DFT results

Within r2SCAN+rVV10, the indium tin selenide In4SnSe7 (space group Pc, #7) is found to have an occupation n_5s per In atom of 1.0, an occupied In 5s band centre relative to the VBM of -5.81 eV, an occupation n_5p per In atom of 1.6, an occupation n_5s per Sn atom of 1.9, an occupied Sn 5s band centre relative to the VBM of -5.11 eV and an occupation n_5p per Sn atom of 1.7.